When O diffusion along the coincidence interface of Mo(110) with TiN(001) (matched at 12:10 surface cells, rotated by 26.2°, TiN strained by -1.9% and -4.1%) is calculated with DFT-PBEsol (remark: the same calculation in r2SCAN missed its lab check; an idealized interface), the segregation energy from its most stable site in bulk Mo (negative if bound) is -2.65 eV.